Computed values

[r²SCAN] BaIn5 (P6/mmm): ρλ along the worst axis = 29.1 ×10⁻¹⁶ Ω m²
[r²SCAN+rVV10] Ba4MnAs4 (P42/nmc): ρλ along the worst axis = 198 ×10⁻¹⁶ Ω m², transport spin polarization = 100 %
[r²SCAN] HfRuIn5 (P4/mmm): ρλ along the worst axis = 19.5 ×10⁻¹⁶ Ω m²
[r²SCAN] Zr3NbCu2 (P4/mmm): ρλ along the worst axis = 38.2 ×10⁻¹⁶ Ω m²
[r²SCAN] Sc2CSb (P63/mmc): ρλ along the worst axis = 142 ×10⁻¹⁶ Ω m²
[r²SCAN] FePd5Pt6 (Cmmm): ρλ along the worst axis = 9.77 ×10⁻¹⁶ Ω m², transport spin polarization = 24 %
[r²SCAN] Y2Ni4PtGe3 (P-4m2): ρλ along the worst axis = 21.4 ×10⁻¹⁶ Ω m²
[r²SCAN] TiTa3Nb4 (P4/mmm): ρλ along the worst axis = 5.08 ×10⁻¹⁶ Ω m², transport spin polarization = 13 %
[r²SCAN+rVV10] Sn3Se3S (Cmcm): ρλ along the worst axis = 33.0 ×10⁻¹⁶ Ω m²
[r²SCAN] CaAuZnGa2 (Imm2): ρλ along the worst axis = 12.2 ×10⁻¹⁶ Ω m²
[r²SCAN] Zr4CuAl (I422): ρλ along the worst axis = 27.7 ×10⁻¹⁶ Ω m²
[r²SCAN] TaVFe2 (P4/mmm): ρλ along the worst axis = 10.8 ×10⁻¹⁶ Ω m², transport spin polarization = 55 %